{"formula": "YIn₈ intermetallic", "sg": "I4/mmm", "xc": "DFT (r2SCAN)", "average Bader charge of Y [e]": 1.51, "average Bader charge of In [e]": -0.19}
{"formula": "SrCo(SO₄)₂", "sg": "R3̄", "xc": "r2SCAN+U", "modulus of the cobalt nuclear quadrupole coupling e²Qq/h [MHz]": 94.0, "Co NQR frequency ν_NQR (highest line) [MHz]": 20.1, "Vzz at the S nucleus [×10²¹ V/m²]": -0.23, "S quadrupolar asymmetry parameter ηQ": 0.00, "modulus of the sulfur nuclear quadrupole coupling e²Qq/h [MHz]": 0.384, "S NQR frequency ν_NQR (highest line) [MHz]": 0.192}
{"formula": "Pd₁₂Au₃Ge (palladium gold germanide)", "sg": "P4/mmm", "xc": "DFT (r2SCAN)", "calculated Eg (with SOC) [eV]": 0.00}
{"formula": "LaRh2As2", "sg": "C2/m", "xc": "DFT (r2SCAN)", "interband ε2 at 0.5 eV": 28, "interband ε2 at 0.75 eV": 27, "interband ε2 at 1 eV": 24, "interband ε2 at 1.25 eV": 19, "interband ε2 at 1.5 eV": 19, "interband ε2 at 2 eV": 14}
{"formula": "6R-calcium disilicide", "xc": "DFT (r2SCAN)", "Vzz at the Ca nucleus [×10²¹ V/m²]": -0.08, "Ca quadrupolar asymmetry parameter ηQ": 0.00, "modulus of the calcium nuclear quadrupole coupling e²Qq/h [MHz]": 0.080, "Ca NQR frequency ν_NQR (highest line) [MHz]": 0.017}
{"formula": "Hf2ZrRu", "sg": "P4/mmm", "xc": "DFT (r2SCAN)", "interband ε2 at 3 eV": 16, "interband ε2 at 5 eV": 12}
{"formula": "K₂BaCeBr₈ (potassium barium cerium bromide)", "sg": "Pmmm", "xc": "r2SCAN+rVV10", "formation energy [eV atom⁻¹]": -1.99}
{"formula": "Ca₆MnP₅ (calcium manganese phosphide)", "sg": "P6₃/mcm", "xc": "r2SCAN+rVV10", "magnetization [T]": 0.14, "spin polarization P at the Fermi energy [%]": 100}
{"formula": "Pb₆S₅ (lead sulfide)", "sg": "C2/m", "xc": "r2SCAN+rVV10", "average Bader charge of Pb [e]": 0.86, "average Bader charge of S [e]": -1.04}
{"formula": "SrRh₆SiBi₃", "sg": "P6̄m2", "xc": "DFT (r2SCAN)", "shear modulus [GPa]": 57.3, "Young's modulus [GPa]": 151, "Poisson's ratio σ": 0.32, "mass per unit volume [g/cm3]": 11.1, "inverse volume compressibility [GPa]": 140, "universal anisotropy index A^U": 0.13}
{"formula": "KSr₂OsO₅ (potassium strontium osmium oxide)", "sg": "Immm", "xc": "DFT (r2SCAN)", "magnetic moment [μB per atom]": 0.00}
{"formula": "RaAg₂O₄ (radium silver oxide)", "sg": "I4₁/a", "xc": "DFT (r2SCAN)", "energy above hull (E_hull) [meV atom⁻¹]": 0.0, "cohesive energy (E_coh) [eV atom⁻¹]": 3.67, "mass per unit volume [g/cm3]": 7.59, "formation energy per atom including spin-orbit coupling [eV atom⁻¹]": -1.022}